Simulation summary

a hydrogen-like model (on r2SCAN+rVV10's band mass) gives interstitial H in wurtzite InSb [P63mc] (remark: a hydrogen-like estimate) an ionization energy of the deepest defect level, measured from the nearer band edge of 0.00 eV and a donor ionization energy of 0.00 eV.